Simulation summary

r2SCAN predicts that an additional nickel atom in the amorphous ZnSnO3 matrix (q = +2, mean over supercells) (remark: a learned potential made the glass) has a Ni Bader charge, initial configuration of migration of 1.27 e, a net spin moment at the initial site of the migration path of 2 μ_B, a nearest-neighbor distance of Ni in the initial state of migration of 1.96 Å and a network deformation energy of the glass in the initial configuration of the diffusion hop of 2.62 eV.
r2SCAN predicts that the recoil ejection of Cl from the surface of HCl-modified (1.7 nm⁻²) reconstructed a-InGaZnO4 surface with OH (topmost Cl, bonded to 1 surface Ga atom, initial velocity along the outward normal, 1.16 nm² supercell, T = 0 K) (remark: not checked against measurements; a learned potential made the glass) has a ΔE for removal of neutral Cl to infinity (all atoms frozen) of 4.59 eV.